DFT results

PBE run on AlTaO4 [Cm], Cm order with 50% unlike pairs (remark: doubtful: it includes the strain energy of another functional's geometry) finished: relative energy vs. Cmc21 ordering = -25.98 meV/atom